Calculated properties

Within r2SCAN with spin-orbit coupling, tetragonal As4Be2SiSn (I-4, #82) is found to have a coefficient of the k-linear term in the conduction-band-edge spin splitting calculated with r2SCAN of 0.09 eV Å, a r2SCAN Rashba fraction of the CBM spin texture of 0.00 %, a fraction of the CBM spin texture along a single axis (r2SCAN) of 50 %, an overall weight of one spin axis in the CB-edge spin texture with the r2SCAN meta-GGA of 50 % and a ΔE_valley (VBM, r2SCAN) of 0.000 meV.